| formula | space group | case | functional | remark | result |
|---|---|---|---|---|---|
| m-hafnium(IV) oxide | - | Sc_Hf, defect charge -1, conc. 1E20 cm-3, temp. 300 K, relaxation-time approx., w/o free-carrier scattering | HSE06 (partly with r2SCAN force constants) + T-matrix and Boltzmann transport | the same calculation in r2SCAN missed its lab check on dopants that give free carriers; the defect's scattering is probably a little low; the host's anharmonic force constants fit less well than usual | phonon frequency (below which 50% of the heat is carried) 2.2 THz; phonon mean free path (below which 50% of the heat is carried) 43 nm |
| Ni(PF3)4 on unpassivated, bare Cu(111) | - | coverage 1.14 per nm², reacted: split into NiP3F9 (on Cu) and PF3 (on Cu), 1 Ni-P bond opened | vdW-DF2 | the same calculation in r2SCAN+rVV10 missed its lab check; other products may be lower | reactive adsorption energy from the gas (negative if exothermic) -0.67 eV |
| OH-terminated amorphous SiO2 (4.1 OH nm⁻²) | - | reaction O-H* + Hf(NEtMe)4 → O-Hf(NEtMe)3* + HNEtMe (Hf(NEtMe)4 = tetrakis(ethylmethylamido)hafnium) at a full inhibitor layer of (dimethylamino)trimethylsilane (bound by SiMe3(NMe2) + H* → SiC3H9* + C2H7N; 2.8 per nm²), less one molecule per cell,, 1.45 nm² supercell, gas pressure 10 Pa | transition-state theory on optB88-vdW//r2SCAN+rVV10 | not checked against measurements; from a constrained structure, not a true saddle; one patch of a glass that a learned potential made; the slab has a lower form; with estimated vibrations | log10 of the net rate per site in s⁻¹, ignoring competing reactions (150 °C) 0.2; log10 of the net rate per site in s⁻¹, ignoring competing reactions (250 °C) -1.3; log10 of the net rate per site in s⁻¹, ignoring competing reactions (350 °C) -2.4 |
| Os2Al3 | I4/mmm | N substituting for Al in an off-center position, 4e sublattice of Al | LAK + defect scattering theory | not checked against measurements; spin-orbit coupling would change it; another form has nearly the same energy | residual resistivity in the dilute limit (averaged over directions) 36.4 μΩ cm per at.% |
| amorphous InGaZnO4 | - | O atom (bonded to 2 In, 1 Ga and 1 Zn at 1.98 to 2.25 Å), defect-free, quenched sample 4 | r2SCAN with semicore states | such values missed their lab check; a learned potential made the glass; the sign means little, as η is near 1 | quadrupole coupling C_Q of ¹⁷O 0.79 MHz |
| moly disilicide(112) surface | I4/mmm | outer planes as cut: Si/Mo/Si/Si at depths of 0.0/0.6/1.3/2.0 Å, axes: 3.2 × 3.2 × 7.9 Å | rev-vdW-DF2 | not checked against measurements | surface energy 2.62 J/m2 |
| an O vacancy in amorphous Ga2O3 | - | - | DFT-r2SCAN | a learned potential made the glass; not checked against measurements; the RPA puts such levels lower in energy | standard deviation over samples of the transition level (+2/0, between each charge's most stable site) 0.15 eV |
| non-crystalline Ga-Zn oxide of metal composition Ga:Zn = 1:5 | - | O atom (neighbours Zn at 1.92 Å (which has 4 O), Zn at 1.95 Å (4 O), Zn at 1.96 Å (4 O), Zn at 2.10 Å (3 O); 2.55 Å from the defect) at interstitial H (charge -1; as H on metal; nearest metals Zn at 1.7 Å, Zn at 2.0 Å, Zn at 2.2 Å, Zn at 3.0 Å and Ga at 3.2 Å) | LAK ΔSCF on r2SCAN geometries | not checked against measurements; a learned potential made the glass; usually not the lowest form at this charge; without the cell's charged background, about 0.2 eV higher per unit of positive charge | core-level O 1s binding-energy shift (relative to its element's mean in the defect-free film) -0.54 eV |
| gaseous Ru(Me-amd)2(CO)2 | - | name: dicarbonylbis(N,N'-dimethylacetamidinato)ruthenium | binary-encounter-Bethe (BEB) theory on Hartree-Fock orbitals with an ωB97M-V threshold | not checked against measurements; Hartree-Fock's electronic state may differ from DFT's | total electron-impact ionization cross section at 8 eV 0.427 Å²; total electron-impact ionization cross section at 10 eV 1.34 Å²; total electron-impact ionization cross section at 12 eV 2.69 Å²; total electron-impact ionization cross section at 15 eV 5.50 Å²; total electron-impact ionization cross section at 20 eV 12.7 Å²; total electron-impact ionization cross section at 30 eV 24.7 Å² |
| N occupying the oxygen site in amorphous 2:1:2 In-Ga-Zn oxide | - | O site originally coordinated by two Ga (1.78, 1.91 Å) and one In (2.15 Å), Fermi level at the CBM, referenced to ½N2 and ½O2 | HSE06 (relaxed in HSE06) | a learned potential made the glass; not checked against measurements, and a related check on crystals missed; one site in one model; the glass itself moved as HSE06 relaxed it | formation energy (charge +1) 5.37 eV |
| interstitial H in amorphous In-Ga-O with an In/Ga atomic ratio of 1/2 | - | sample #4, 180 atoms | DD-PBE0 + transition-state theory with r2SCAN prefactors | a learned potential made the glass; the activation energy is too high, to judge by measurements | log10 of the defect's diffusivity in cm²/s (charge +1, at 100 °C) -22.4; log10 of the defect's diffusivity in cm²/s (charge +1, at 200 °C) -18.1; log10 of the defect's diffusivity in cm²/s (charge +1, at 300 °C) -15.2; log10 of the defect's diffusivity in cm²/s (charge +1, at 400 °C) -13.2 |
| elementary step cyclo-C5* → CCCCC* on the Rh(211) surface | - | ring-C5: a ring of bare carbon atoms | harmonic transition-state theory on r2SCAN+rVV10//rev-vdW-DF2 | the same calculation in rev-vdW-DF2 missed its lab check on barriers; the slab's lower magnetic state isn't used | log10 of the backward rate constant in s⁻¹ (300 °C) -5.8 |
| HCO adsorbed on Mo(110) precovered with 5.3 Cl per nm² | - | 1.12 nm² cell | rev-vdW-DF2 | the layer rearranges into a higher form than its reference, and a lower one may exist | net Bader charge on the adsorbate -1.13 e; work function change on adsorption -0.03 eV; highest harmonic wavenumber of the adsorbate 2955 cm-1 |
| the N-terminated rock-salt TiN(111) / C11b MoSi2(110) junction | - | listed from the bottom up, matched at 7:3 surface cells, strained by up to 0.6%, each crystal's close-packed rows turned from the last one's by 19° | RPBE | the same calculation in r2SCAN missed its lab check; an idealized interface | work of adhesion (between the lower TiN and the upper MoSi2) 1.83 J/m² |
| gas-phase dissociative electron attachment e⁻ + GeHMeCl2 → GeHMeCl + Cl⁻ | - | - | CCSD(T)//ωB97X-D3(BJ) | not checked against measurements | thermochemical threshold energy at 0 K 0.68 eV |
| supported Rh_3 cluster on Ru(0001) with a quarter-monolayer (2×2) adlayer of hcp-site O | - | - | r2SCAN+rVV10 | the slab's magnetism may be an artefact; this method missed its lab check; reactions weren't searched for, so a lower one may exist | energy of a form that breaks surface bonds, relative to the lowest intact form -0.62 eV |
| bare silicon (001) wafer surface, 2×1 reconstructed | - | neutral P atom on Si's site, surface cell area 2.36 nm² | r2SCAN+rVV10 | this method missed its lab check | segregation energy from the ninth atomic layer to the top atomic layer (negative if favourable) -1.13 eV; segregation energy from the ninth atomic layer to the second atomic layer (negative if favourable) -0.35 eV; segregation energy from the ninth atomic layer to the third atomic layer (between the dimer rows) (negative if favourable) 0.01 eV; segregation energy from the ninth atomic layer to the third atomic layer (under a dimer row) (negative if favourable) -0.49 eV; segregation energy from the ninth atomic layer to the fourth atomic layer (between the dimer rows) (negative if favourable) -0.05 eV; segregation energy from the ninth atomic layer to the fourth atomic layer (under a dimer row) (negative if favourable) -0.52 eV |
| rutile tin(IV) oxide | P42/mnm | O_i, ground-state structure at each charge state q | DFT-HSE06 | not checked against measurements | transition level above valence band (+1/0) 0.91 eV; pressure coefficient of the transition level's height above the valence band (+1/0) -17 meV/GPa; pressure coefficient of the transition level's depth below the conduction band (+1/0) 72 meV/GPa |
| 4H-carborundum | - | P_C, 4H, C(k) site, q = +1, defect concentration 1×10²⁰ cm⁻³, free-carrier scattering neglected, directionally averaged | PBEsol (partly with r2SCAN force constants) + T-matrix and Boltzmann transport | the same calculation in r2SCAN missed its lab check on dopants that give free carriers; the defect's scattering is probably a little low | lattice thermal conductivity at 300 K (free paths limited by boundaries to 20 nm) 26.0 W/(m K); lattice thermal conductivity at 300 K (free paths limited by boundaries to 100 nm) 60.3 W/(m K); lattice thermal conductivity at 300 K (free paths limited by boundaries to 1000 nm) 133 W/(m K) |
| bare TiN (100) substrate | - | C atom (bonded to 3 H and C; one of 2 alike) of intact adsorbed 3-hexyne, at a coverage of 0.86/nm² | r2SCAN ΔSCF on r2SCAN+rVV10 geometries | not checked against measurements; a bond of the surface opens; the hole is probably overscreened in this small cell | core-level C 1s binding-energy shift (relative to C bonded to 3 H and C in gaseous hexyne, after adding the adsorbate-free surface's work function) -2.13 eV; final-state (screening) part of the C 1s shift (relative to C bonded to 3 H and C in gaseous hexyne, after adding the adsorbate-free surface's work function) -1.92 eV |
| Si(100)(2×1) with 0.5 ML OH and 0.5 ML H paired on each dimer, with OH confined to one side of the row | - | surface O atom (bonded to H and Si, and to Mg of the adsorbate; donating an H bond to O; level with the adsorbate-free surface's top heavy atom) beside intact adsorbed MgCp2, at a coverage of 0.85/nm² | HSE06 ΔSCF on r2SCAN+rVV10 geometries | its lab check passed, but had no case like this | core-level O 1s binding energy (from the vacuum level of the adsorbate-free surface, calibrated to one measured line) 536.66 eV |
| NH2/H-terminated AlN(10-10) (one NH2 on each surface Al, one H on each surface N) | - | band of the rock of NH2 bonded to Al (mixed with the wag of NH2 bonded to Al; bend of NH bonded to Al and Hf; the lower in wavenumber of 2 such; one mode per cell) at the reacting site after the step N-H* + Hf(NMe2)4 → N-Hf(NMe2)3* + HNMe2, 0.9 nm² supercell | r2SCAN+rVV10 | noisy force constants; the product may have lower forms; less sure, as it couples to atoms that were held | share of the named motion in the band 48 % |
| Ni2Al3 | P-3m1 | Ni_Al, 2d Wyckoff site of Al | DFT-r2SCAN | - | relaxation volume (180-site supercell) -3.7 Å³; distance from the defect atom to the nearest Ni atom 2.44 Å; Bader charge of the Ni defect atom -0.55 e |
| amorphous In-Ga oxide (In:Ga = 1:5) | - | Ga atom (with a share of the trapped electrons; neighbours O at 1.88, 1.91 and 2.07 Å; nearest metal In at 2.81 Å; 1.28 Å from the defect) at an O vacancy (charge 0; the missing O was bonded to 1 In and 3 Ga; nearest metals Ga at 1.3 Å, In at 2.2 Å, Ga at 2.4 Å, Ga at 3.0 Å and In at 3.5 Å) | LAK on r2SCAN geometries | such values missed their lab check; a learned potential made the glass | quadrupole coupling C_Q of ⁷¹Ga 34.6 MHz; field-gradient asymmetry η 0.60 |
| tBuOH adsorbed on Si0.5Ge0.5(100)-(2×1), with one H on each dimer atom | - | intact molecule, surface coverage 0.82 nm^-2 | rev-vdW-DF2//r2SCAN+rVV10 | not checked against measurements; one random arrangement of the alloy; at best metastable, as a reacted form is lower in r2SCAN+rVV10 | adsorption energy (negative if bound) -0.33 eV |
| the reaction CH2NH* → CHNH* + H* on Ni/Si-terminated NiSi(111) | - | - | harmonic transition-state theory on RPBE//rev-vdW-DF2 | - | log10 of the forward rate constant in s⁻¹ (200 °C) 5.6; log10 of the forward rate constant in s⁻¹ (300 °C) 7.0; log10 of the forward rate constant in s⁻¹ (400 °C) 8.0; log10 of the backward rate constant in s⁻¹ (300 °C, per site at unit coverages) 8.3; log10 of the reaction probability per collision from the gas (300 °C) 0.0 |
| the aqueous cleavage of the Si-N bond of Si(NH2)2F-NHSiH3 (a cluster model of silicon nitride) by H2PO4⁻ | - | 3 further explicit waters, etchant at 1 mol/L, associative path | r2SCAN-D4/SMD//B3LYP-D4 | this method missed its lab check; no saddle was found, so a constrained structure stands in for it | Gibbs energy of the third transition state relative to the separated reactants (Si-N breaks, 25 °C) 9.9 kJ/mol |
| tantalum heminitride | P-31m | v_Ta (q = 0) | DFT-r2SCAN | not checked against measurements | formation energy (against bulk Ta) 2.55 eV |
| sinoite (disilicon dinitride oxide) | - | C_N-v_O, charge +2, spin 1/2, about C1 symmetry, nucleus: Si with 1 O at 1.62 Å, 2 N at 1.72 Å and 1 C at 1.81 Å, 1.81 Å from the atom with the most spin | PBEsol on HSE06 geometries | the isotropic part lacks core polarization | isotropic ²⁹Si hyperfine coupling a 30.2 MHz; axial ²⁹Si hyperfine coupling b (A∥ = a + 2b) -0.86 MHz |
| gas-phase reaction CF3CH2I⁻ → CF3CHI⁻ + H | - | parent molecule: 1,1,1-trifluoro-2-iodoethane | ωB97M-V//ωB97X-D3(BJ) | not checked against measurements | dissociation energy at 0 K 3.30 eV |
| the gas-phase ligand exchange SiHCl3 + SiH3N(CH3)2 → SiHCl2N(CH3)2 + SiH3Cl | - | - | r2SCAN-D4//ωB97X-D3(BJ) | not checked against measurements; part of the path wasn't followed, so the barrier may be higher | activation enthalpy at 298 K (from separated reactants, singlet path) 48.4 kJ/mol |
| one hafnium atom on an unsupported, defect-free monolayer of 1T-HfS2 | - | - | RPBE on r2SCAN+rVV10 geometries | the same calculation in r2SCAN+rVV10 missed its lab check; may not be converged | binding energy (at its deepest site, against the free atom, positive if bound) 4.19 eV; energy relative to the free atom (at the transition state for passing through) -1.81 eV |